crystal, system, functional, remark, C_Q(⁸⁷Sr) [MHz], integrated spin magnetization in the atom's Voronoi volume [electrons]
antiferrodistortive SrTiO₃, "platinum dopant on a titanium site (Pt_Ti), charge +1, spin 1/2, about C1 symmetry, nucleus: Sr with 12 O at 2.64 to 2.86 Å, 3.38 Å from the atom with the most spin", PBEsol on HSE06 geometries, some of the distortion may be the host's own, 8.11, 0.002